We ran r2SCAN, with independent particles on beta-Sn (I41/amd, No. 141) and found that its film's extinction coefficient k at 193 nm is 2.14 and its film's refractive index n at 193 nm is 0.40. We ran r2SCAN, with independent particles on monoclinic NbTi3Li2N6 (C2/m, No. 12) and found that its film's extinction coefficient k at 193 nm is 2.05, its film's refractive index n at 193 nm is 2.33 and its thickness for an optical density of 3 at 193 nm is 51 nm. We ran r2SCAN with the gap of HSE06, with independent particles on orthorhombic AlGaMgS4 (Pnma, No. 62) and found that its film's extinction coefficient k at 193 nm is 1.26 and its film's refractive index n at 193 nm is 3.14. We ran r2SCAN+rVV10, with independent particles on tetragonal Sn2Ga2Na (I4/mmm, No. 139) and found that its film's extinction coefficient k at 193 nm is 1.96 and its film's refractive index n at 193 nm is 0.45.